First-principles data

## NiAs-type SnCu in P63/mmc, -4.5% axial strain in the [0001] direction
r2SCAN+SOC results
remark: doubtful
strain energy per atom: 18.93 meV per atom

## ThCr2Si2-type LaPd2As2, (001) plane strained biaxially by -1%
PBE results
remark: without LO-TO splitting
ω_max(Γ): 226 cm-1